antimony telluride, Te recoil, tetradymite structure, 6-fold coordinated by Sb, 140-atom supercell at 0 K, r2SCAN+rVV10 lattice constants, recoil ~3° from [10-10] and 36° from a bond direction, impact parameter 1.9 Å with the Sb atom 2.6 Å ahead, single trajectory at 10.9 eV recoil energy
functional: r2SCAN molecular dynamics
potential energy increase ΔU with respect to the ideal lattice after 883.09 fs: 4.56 eV

amorphous In-Ga-Zn oxide (In:Ga:Zn = 2:1:1), Ga atom (bonded to 4 O; 2.71 Å from the defect) at interstitial H (charge -1; as H on metal; nearest metals Ga at 1.6 Å, In at 2.6 Å, Ga at 2.7 Å, Zn at 2.7 Å and Ga at 2.8 Å)
functional: r2SCAN meta-GGA
remark: not checked against measurements; a learned potential made the glass; usually not the lowest form at this charge; without the cell's charged background, about 0.2 eV higher per unit of positive charge; with the core hole its sign may differ
initial-state Ga 1s core-level binding energy shift relative to the Ga average in the defect-free film: -0.17 eV
Ga 1s binding energy shift in the initial-state approximation, relative to the same atom without the defect: 0.03 eV

gaseous MgCp(vinyl), name: (cyclopentadienyl)(vinyl)magnesium
functional: binary-encounter-Bethe (BEB) theory on G0W0 levels//ωB97X-D3(BJ)
remark: not checked against measurements
total ionization cross section at an incident electron energy of 70 eV: 20.2 Å²
total ionization cross section at an incident electron energy of 100 eV: 19.3 Å²
total ionization cross section at an incident electron energy of 200 eV: 14.9 Å²
total ionization cross section at an incident electron energy of 500 eV: 8.56 Å²
total ionization cross section at an incident electron energy of 1000 eV: 5.14 Å²

gaseous TiI4, name: titanium tetraiodide
functional: binary-encounter-Bethe (BEB) theory on G0W0 levels//ωB97X-D3(BJ)
remark: not checked against measurements
rate coefficient for ionization by electron impact (Maxwell–Boltzmann distribution, k_BT_e = 2 eV): 1.4e-15 m³/s
rate coefficient for ionization by electron impact (Maxwell–Boltzmann distribution, k_BT_e = 3 eV): 9.9e-15 m³/s
rate coefficient for ionization by electron impact (Maxwell–Boltzmann distribution, k_BT_e = 5 eV): 5.5e-14 m³/s
rate coefficient for ionization by electron impact (Maxwell–Boltzmann distribution, k_BT_e = 10 eV): 2.3e-13 m³/s

amorphous In-Ga oxide (In:Ga = 3:1), In atom (bonded to 6 O at 2.14 to 2.29 Å), defect-free, quenched sample 7
functional: r2SCAN meta-GGA
remark: such values missed their lab check, which had only other elements; a learned potential made the glass; the sign means little, as η is near 1
nuclear quadrupole interaction constant C_Q(¹¹⁵In): 149 MHz
asymmetry parameter of the nuclear quadrupole interaction: 0.90

Sb atom inserted into amorphous Pd<sub>80</sub>Si<sub>20</sub>, geometry-optimized from the largest cavities, site average
functional: PBEsol on r2SCAN geometries
remark: not checked against measurements; a learned potential made the glass
solution energy with bulk antimony as the reference state: -0.41 eV
solution energy at the transition state of the lowest-barrier hop (bulk Sb reference): 0.64 eV

unpassivated (110) face of rutile-structured TiO<sub>2</sub>, ordered monolayer of the thiol C11H22S (R-SH → RS* + H*, R = undec-10-enyl, H* on a surface anion), molecules packed at 3.49 per nm², 2 to a cell
functional: rev-vdW-DF2
remark: sensitive to the slab's thickness; protons moved, so the layer isn't quite the equation's product
gauche defect count of the molecular tails: 0 per cell
number of adsorbate–surface bonds averaged over the molecules: 1 per molecule
mean molecule–substrate sulfur–titanium bond distance: 2.58 angstrom

indiffusion of atomic boron at the aluminum/rhodium-terminated RhAl(110) surface, 1.3 B atoms/nm², from the lowest-energy site within 2.15 Å below the surface to the lowest-energy site at a depth of 2.15–4.3 Å
functional: RPBE + harmonic transition-state theory on rescaled rev-vdW-DF2 geometries and vibrations
remark: not checked against measurements
log10 k (k in s⁻¹) at 200 °C: -9.9
log10 k (k in s⁻¹) at 300 °C: -5.9
log10 k (k in s⁻¹) at 400 °C: -3.1

titanium silicon carbide (space group P6<sub>3</sub>/mmc), Mo-on-Ti substitution, lowest-energy inequivalent site
functional: r2SCAN meta-GGA
Bader charge on Mo: 0.95 e
local magnetic moment on Mo: 0 Bohr magnetons
relaxation volume: -1.9 Å3
d<sub>min</sub>(Mo-C): 2.10 angstrom
d<sub>min</sub>(Mo-Si): 2.66 angstrom

α-cristobalite SiO2(101) with 4.9 single silanols per nm², band of the skeletal bend at C bonded to three C and Ru (mixed with the skeletal bend at Ru bonded to five C and two O; the 4th highest in wavenumber of 4 such; one mode per cell) at the reacting site after the step O-H* + Ru(EtCp)(dmpd) → O-Ru(dmpd)* + EtCpH (dmpd = 2,4-dimethylpentadienyl), 1.6 nm² cell
functional: r2SCAN+rVV10
remark: not checked against measurements; the product may have lower forms
infrared band strength per cell for out-of-plane polarisation: 0.0 km/mol

amorphous InGaZnO4 of low density (4.75 g/cm³), O atom (neighbours Ga at 1.88 Å (which has 4 O), In at 2.07 Å (5 O), In at 2.12 Å (5 O); 2.76 Å from the defect) at an O vacancy with one H 4.1 Å away (charge +1; as H on metal; the missing O was bonded to 2 Ga and 1 Zn; the metals nearest to the vacant site are Zn at 2.0 Å, Ga at 2.5 Å, Ga at 3.3 Å, In at 3.6 Å and In at 3.7 Å)
functional: HSE06 ΔSCF on r2SCAN geometries
remark: not checked against measurements; a learned potential made the glass; includes a lasting rearrangement of the glass; without the cell's charged background, about 0.2 eV higher per unit of positive charge
XPS chemical shift ΔE<sub>b</sub> of the O 1s level relative to its mean in the defect-free film: 0.10 eV

wurtzite Al<sub>0.67</sub>Sc<sub>0.33</sub>N with 4.17% of the anions replaced by P, zero external stress, single Al<sub>32</sub>Sc<sub>16</sub>P<sub>2</sub>N<sub>46</sub> SQS cell, concerted ferroelectric switching via layered hexagonal geometry
functional: r2SCAN+rVV10
mean anion shift relative to the cation sublattice: 1.078 angstrom
average effective charge carried by an anion during switching: -2.99 e